{"compound": "ScZrRhCu", "space_group": "F-43m", "method": "r²SCAN", "imaginary dielectric function ε2 (interband only) at 3 eV": 11, "imaginary dielectric function ε2 (interband only) at 5 eV": 14}
{"compound": "Ir2AuBe3", "space_group": "P4/mmm", "method": "r²SCAN", "imaginary dielectric function ε2 (interband only) at 0.5 eV": 33, "imaginary dielectric function ε2 (interband only) at 0.75 eV": 22, "imaginary dielectric function ε2 (interband only) at 1 eV": 28, "imaginary dielectric function ε2 (interband only) at 1.25 eV": 26, "imaginary dielectric function ε2 (interband only) at 1.5 eV": 14, "imaginary dielectric function ε2 (interband only) at 2 eV": 9.7}
{"compound": "Ca3Ag4Ga2", "space_group": "C2/m", "method": "r²SCAN", "imaginary dielectric function ε2 (interband only) at 0.5 eV": 100, "imaginary dielectric function ε2 (interband only) at 0.75 eV": 67, "imaginary dielectric function ε2 (interband only) at 1 eV": 41, "imaginary dielectric function ε2 (interband only) at 1.25 eV": 24, "imaginary dielectric function ε2 (interband only) at 1.5 eV": 17, "imaginary dielectric function ε2 (interband only) at 2 eV": 15}
{"compound": "Hf3Rh2C2", "space_group": "I4/mmm", "method": "r²SCAN", "imaginary dielectric function ε2 (interband only) at 3 eV": 13, "imaginary dielectric function ε2 (interband only) at 5 eV": 12}